Computed values

According to DFT-HSE06, Sn on La's site next to a vacancy of La in hexagonal La2O3 (P-3m1) (in the lowest form on its migration path) (remark: a rival form or path lies close; depends on the cell's size; not checked against measurements) has a relaxation volume at charge -2, Fermi level at the top of the valence band of 1.9 Å3 and a defect relaxation volume in charge state -2 at E_F = E_CBM of 0.2 Å3.